DFT results

formula  space group  method  interband ε2 (3 eV)  interband ε2 (5 eV)
Mg3Au4  R-3  r²SCAN  3.9  3.7